Computed values

| Formula | Space group | Functional | Valence-band-edge spin splitting calculated with r²SCAN [meV] | CBM spin splitting (r2SCAN) [meV] | ΔE_valley (VBM, r2SCAN) [meV] |
|---|---|---|---|---|---|
| BiSbTeSe2 | R3m | r²SCAN with spin-orbit coupling | 39 | 332 | 39 |